Computed values

Compound	Space group	System	expt.	Functional	Remark	Result
titanium trisulfide	Cmcm, #63	(010) biaxial strain, ε = +1.5%	unstrained TiS3 (P21/m): density = 3.22 g/cm³ (pycnometry)	r2SCAN+D3(BJ)	-	cell parameter a 5.049 Å; lattice parameter b 17.57 Å; c lattice constant 3.451 Å; crystal density 3.126 g/cm^3; mean distance to the closest neighbouring atom 2.247 Å; min. S–1NN distance 2.034 Å
rubidium auride oxide	Pm-3m, #221	lattice parameters set to K3AuO values	-	HSE	-	calculated direct band gap 0.936 eV
LaYInZn	F-43m, #216	-	-	SCAN+rVV10	-	density of electronic states g(E) within roughly 0.2 eV on either side of the Fermi level 0.801 states/eV per atom; Fermi velocity averaged over the Fermi surface 3.180 10⁵ m/s
HfV2Rh9	P-3m1, #164	under biaxial strain of +1.6% in the (0001) plane, other dimensions fixed	-	GGA-PBEsol	-	frequency of the lowest Γ-point optical mode (negative values denote imaginary frequencies) 81.41 cm^-1
AuZn4	I4/mmm, #139	-	-	r²SCAN	-	density of electronic states g(E) within roughly 0.2 eV on either side of the Fermi level 0.231 states/eV per atom
AlIn5P6	P-31m	-	-	GGA-PBEsol	-	formation energy from the elements -0.01 eV/atom
ordered Mg0.5Hg0.5S	P3m1, #156	uniaxial [1-100] strain of +2.25%	-	DD-RSH-CAM	-	calculated Eg 1.97 eV
Ga5N3As2	R3m	at 2.5 GPa	-	GGA-PBEsol	without LO-TO splitting	maximum zone-center phonon frequency (no LO-TO splitting) 639 cm^-1
ordered BeSe0.25Te0.75	P-4m2, #115	under 2 GPa	-	HSE	-	calculated direct band gap 2.527 eV
Re2MoS4SeTe	Cm, #8	-	-	rVV10	-	formation energy from the elements -0.46 eV/atom
HfSnSe3Te	P3m1, #156	-	-	r2SCAN+rVV10	-	density of electronic states g(E) within roughly 0.2 eV on either side of the Fermi level 0.099 states/eV per atom
Si2GeC	P-4m2, #115	-	-	OFR2	doubtful: the cell and its end members may not have kept one structure	ΔE_mix vs. F-43m SiC and F-43m SiGe 409.4 meV atom⁻¹